Task: estimate the rVV10 result for C6H6N2OS2 [P21] (at 0.5 GPa) (remark: without LO-TO splitting).
Answer: highest zone-center phonon 3402 cm⁻¹

Q: What does MACE-MPA-0 (machine-learned potential) give for AlLuSi₂ [P3̄m1, #164] (remark: without LO-TO splitting)?
A: The highest zone-center phonon is 378 cm⁻¹.

Task: estimate the DFT (PBEsol) result for YbTlBr₃ [Pm3̄m, #221] (remark: without LO-TO splitting).
Answer: highest zone-center phonon 183 cm⁻¹

Q: What does PET-OMat-S (machine-learned potential) give for Zn₂Os₂LaC [P4/mmm, #123] (remark: without LO-TO splitting)?
A: The highest zone-center phonon is 517 cm⁻¹.

Task: estimate the DFT (PBEsol) result for AlSc₂YN₄ [Cm, #8] (remark: without LO-TO splitting).
Answer: highest zone-center phonon 643 cm⁻¹

Task: estimate the DFT (PBEsol) result for Ti8Ru3Ag [P4/mmm] (remark: without LO-TO splitting).
Answer: highest zone-center phonon 333 cm⁻¹

Q: What does DFT (PBEsol) give for NbScF₈ [Amm2, #38] (remark: without LO-TO splitting)?
A: The highest zone-center phonon is 719 cm⁻¹.

Task: estimate the MACE-MPA-0 (machine-learned potential) result for Sn₃As₂Se₃Te₃ [C2/m, #12] (remark: without LO-TO splitting).
Answer: highest zone-center phonon 150 cm⁻¹

Q: What does PET-OMat-S (machine-learned potential) give for HfCu [Pm3̄m, #221] (remark: without LO-TO splitting)?
A: The highest zone-center phonon is 140 cm⁻¹.

Task: estimate the optPBE-vdW result for InCuIrHf [F4̄3m, #216] (remark: without LO-TO splitting).
Answer: highest zone-center phonon 154 cm⁻¹

Task: estimate the PET-MAD-S 1.6 (machine-learned potential) result for PbAg₂BeS₄ [I4̄2m, #121] (remark: without LO-TO splitting).
Answer: highest zone-center phonon 569 cm⁻¹

Task: estimate the EAM (force field) result for PtAuPd₆ [P4/mmm, #123] (remark: without LO-TO splitting).
Answer: highest zone-center phonon 201 cm⁻¹

Task: estimate the PET-OMat-S (machine-learned potential) result for NiMnFe₈ [P3m1, #156] (remark: without LO-TO splitting).
Answer: highest zone-center phonon 294 cm⁻¹

Task: estimate the DFT (PBEsol) result for PbCdP₂ [P4̄m2, #115] (remark: without LO-TO splitting).
Answer: highest zone-center phonon 291 cm⁻¹

Task: estimate the MACE-MPA-0 (machine-learned potential) result for Ge₂STe [R3m, #160] ((0001) biaxial strain, ε = +1.5%) (remark: without LO-TO splitting).
Answer: highest zone-center phonon 195 cm⁻¹

Q: What does SevenNet-0 (machine-learned potential) give for Pd6InGe [Fmmm] (remark: without LO-TO splitting)?
A: The highest zone-center phonon is 169 cm⁻¹.